Simulation summary

tetragonal NbO2 (space group #88), neutral O vacancy, Wyckoff position 16f (0.11, 0.39, 0.49), in the O-rich limit
functional: DFT-r2SCAN
formation energy: 6.20 eV

SiGe, P diffusing interstitially, ordered zinc-blende, q=+1
functional: DFT-HSE06
migration barrier (in all three dimensions): 0.47 eV

monoclinic InNbO4(010) slab, top layer 2 O, then In
functional: DFT-r2SCAN
surface energy: 0.90 J/m²

orthorhombic HfO2 (space group #29), Cr atom occupying a Hf lattice site
functional: r²SCAN with HSE06 band edges
emission width at 300 K (electron capture at charge 0): 0.73 eV